Sn_Ti in NiAs-type titanium monosulphide (sublattice concentration 1/18) was studied in optB88-vdW, where its density of states within about 0.4 eV of the Fermi energy equals 0.714 states/eV per atom.
Within HSE12, Zn substituting for Ni in ScNi2Al (space group Fm-3m) (1 in 16) is found to have a density of states within about 0.4 eV of the Fermi energy of 0.374 states/eV per atom.
A neutral Pt vacancy (site 5 of 5) in Pt7Cu5 (space group Pmm2) (36-atom cell) was studied in r2SCAN+SOC, where its density of states within about 0.4 eV of the Fermi energy equals 0.708 states/eV per atom.
Within BEEF-vdW, orthorhombic Pd2B (space group Pnnm) is found to have a density of states within about 0.4 eV of the Fermi energy of 0.269 states/eV per atom.
Within r2SCAN, Si_Co[0] (6-fold site) in rhombohedral Zr4Co7Ge3Si3 (space group R3m) (34 atoms/cell) is found to have a density of states within about 0.4 eV of the Fermi energy of 0.606 states/eV per atom.
Fe_Ti in Ti2InN MAX phase (sublattice concentration 1/16) was studied in r2SCAN+rVV10, where its density of states within about 0.4 eV of the Fermi energy equals 0.492 states/eV per atom, its near-EF spin polarization equals -8.33 %, its net magnetic moment of the simulation cell (spin only) equals 2.605 Bohr magnetons and its maximum spin magnetic moment on a single atom equals 2.885 Bohr magnetons.
monoclinic Ti3VO6 (space group Pm) was studied in LDA, where its density of states within about 0.4 eV of the Fermi energy equals 0.454 states/eV per atom and its maximum spin magnetic moment on a single atom equals 0.000 Bohr magnetons.
Within LDA, hexagonal Sc2AsSe (space group P63/mmc) is found to have a density of states within about 0.4 eV of the Fermi energy of 0.442 states/eV per atom.
Within TM, orthorhombic Hf3PdNiSi3 (space group Amm2) is found to have a density of states within about 0.4 eV of the Fermi energy of 0.427 states/eV per atom.
Pb_Mo (next to 8 Mo) in cubic W3Mo5 (space group Im-3m) (sublattice concentration 1/20) was studied in HSE06, where its density of states within about 0.4 eV of the Fermi energy equals 0.379 states/eV per atom.
Within HSE06, Y_Ti in C15 TiCr2 (sublattice concentration 1/8) is found to have a density of states within about 0.4 eV of the Fermi energy of 0.503 states/eV per atom.
A neutral Cu-on-In antisite in MgCuIn4 (space group I4/mcm) (24-atom cell) was studied in mBEEF, where its density of states within about 0.4 eV of the Fermi energy equals 0.339 states/eV per atom.
Ta substituting for Nb in Zr5NbCN5 (space group P4/mmm) (1 in 4) was studied in HSE06, where its density of states within about 0.4 eV of the Fermi energy equals 0.225 states/eV per atom.
Nb substituting for Hf in CaY2HfP4 (space group P2/m) (1 in 4) was studied in vdW-DF-cx, where its density of states within about 0.4 eV of the Fermi energy equals 0.199 states/eV per atom.
A neutral Rh vacancy in Sr2Rh3Sn (space group R-3m) (24-atom cell) was studied in SG4, where its density of states within about 0.4 eV of the Fermi energy equals 0.656 states/eV per atom.
B_C in orthorhombic Zr4SiC2 (space group Cmcm) (sublattice concentration 1/8) was studied in r2SCAN, where its density of states within about 0.4 eV of the Fermi energy equals 0.469 states/eV per atom.